Simulation summary

formula; case; theory; remark; initial-state contribution to the Ga 1s binding energy shift from the average over Ga atoms in the defect-free film [eV]; initial-state Ga 1s core-level shift (CLS) from the same atom's binding energy in the pristine structure [eV]
amorphous Ga₂O₃; "Ga atom (bonded to 4 O and 1 H; to 6 O without the defect; 1.90 Å from the defect) at an O vacancy with one H 2.4 Å away (charge -1; as H on metal; the missing O was bonded to 4 Ga; the metals nearest to the vacant site are Ga at 1.2 Å, Ga at 1.5 Å, Ga at 3.2 Å, Ga at 3.4 Å and Ga at 3.4 Å)"; r2SCAN; "not checked against measurements; a learned potential made the glass; metals trap two of the electrons; without the cell's charged background, about 0.2 eV higher per unit of positive charge; with the core hole its sign may differ"; 0.31; 0.28
amorphous In-Ga oxide (In:Ga = 1:2); "Ga atom (bonded to 5 O; 2.33 Å from the defect) at an O vacancy with one H 4.3 Å away (charge +1; as H on metal; the missing O was bonded to 1 In and 2 Ga; the metals nearest to the vacant site are Ga at 1.9 Å, In at 2.0 Å, Ga at 2.3 Å, In at 2.9 Å and Ga at 3.5 Å)"; r2SCAN; "not checked against measurements; a learned potential made the glass; without the cell's charged background, about 0.2 eV higher per unit of positive charge; with the core hole its sign may differ"; -0.01; -0.12
amorphous indium gallium zinc oxide with an atomic ratio of In:Ga:Zn = 2:1:2; "Ga atom (bonded to 4 O; 3.43 Å from the defect) at an O vacancy with one H 2.2 Å away (charge -1; as H on metal; the missing O was bonded to 2 In and 1 Zn; the metals nearest to the vacant site are Zn at 1.7 Å, In at 2.0 Å, In at 2.4 Å, Zn at 2.9 Å and Ga at 3.5 Å)"; r2SCAN; "not checked against measurements; a learned potential made the glass; metals trap two of the electrons, and in HSE06 such forms are almost never as stable as charge +1; without the cell's charged background, about 0.2 eV higher per unit of positive charge; with the core hole its sign may differ"; -0.27; 0.27
amorphous indium gallium zinc oxide with an atomic ratio of In:Ga:Zn = 1:3:2; "Ga atom (bonded to 4 O; 2.96 Å from the defect) at an O vacancy with one H 3.6 Å away (charge -1; as H on metal; the missing O was bonded to 1 Ga and 3 Zn; the metals nearest to the vacant site are Zn at 1.2 Å, Ga at 1.6 Å, Zn at 2.4 Å, Ga at 3.0 Å and Ga at 3.5 Å)"; r2SCAN; "not checked against measurements; a learned potential made the glass; metals trap two of the electrons, and in HSE06 such forms are almost never as stable as charge +1; without the cell's charged background, about 0.2 eV higher per unit of positive charge; with the core hole its sign may differ"; -0.23; -0.35